First-principles data

Within BEEF-vdW on rev-vdW-DF2 geometries, an ordered monolayer of the phosphonic acid C18H39O3P (R-PO(OH)2 → RPO3H* + H*, R = octadecyl, H* on a surface anion) on bare wurtzite ZnO(10-10) (remark: not checked against measurements; a small difference, which magnifies errors; at one density or more, a proton has passed between the heads, so the equation gives their average form) is found to have a differential reaction energy per molecule from 2.98 to 3.98 molecules/nm² (negative = favorable) of -3.1 eV.
An inhibitor layer of hexamethyldisilazane (bound by SiMe3(NHSiMe3) → Si2C6H18N* + ½ H2) on bare Cu(111) (1.48 nm² cell) was studied in r²SCAN+rVV10 (remark: this method missed its lab check on layers' densities and losses; this layer may not form), where its reaction energy per molecule for raising the grafting density from 0 to 0.7 nm⁻² equals -0.26 eV, its reaction energy per molecule for raising the grafting density from 0.7 to 1.3 nm⁻² equals -0.34 eV and its reaction energy per molecule for raising the grafting density from 1.3 to 2 nm⁻² equals -0.12 eV.
An inhibitor layer of chlorotrimethylsilane (bound by SiMe3Cl → SiC3H9* + Cl*) on bare W(110) (1.48 nm² cell) was studied in optB88-vdW//r²SCAN+rVV10 (remark: r2SCAN+rVV10 missed its lab check on layers' densities and losses; its electronic state is in doubt), where its reaction energy per molecule for raising the grafting density from 0 to 0.7 nm⁻² equals -1.95 eV, its reaction energy per molecule for raising the grafting density from 0.7 to 1.3 nm⁻² equals -2.08 eV, its reaction energy per molecule for raising the grafting density from 1.3 to 2 nm⁻² equals -1.93 eV and its reaction energy per molecule for raising the grafting density from 2 to 2.7 nm⁻² equals -0.34 eV.
Within HSE06-D3(BJ)//r²SCAN+rVV10, an inhibitor layer of aniline (bound by aniline + OH* → C6H6N* + H2O) on Cu₂O(100) with bridging OH at an areal density of 5.6/nm², standing in for copper's native oxide (1.43 nm² surface unit cell) (remark: r2SCAN+rVV10 missed its lab check on layers' densities and losses) is found to have a reaction energy per molecule for raising the grafting density from 0 to 0.7 nm⁻² of -0.48 eV, a reaction energy per molecule for raising the grafting density from 0.7 to 1.4 nm⁻² of -0.58 eV, a reaction energy per molecule for raising the grafting density from 1.4 to 2.1 nm⁻² of -0.64 eV, a reaction energy per molecule for raising the grafting density from 2.1 to 2.8 nm⁻² of -0.75 eV, a reaction energy per molecule for raising the grafting density from 2.8 to 3.5 nm⁻² of -0.50 eV and a reaction energy per molecule for raising the grafting density from 3.5 to 4.2 nm⁻² of -0.71 eV.